Simulation summary

Crystal	System	Theory	Remark	E_seg at the most stable segregation site, relative to a substitutional site in bulk CoSi2 (negative if bound) [eV]
P on the Si sublattice at the Σ3 (112)[1-10] symmetric tilt GB of CaF2-type CoSi2	one solute atom per 1.04 nm²	DFT-r2SCAN	not checked against measurements	-0.02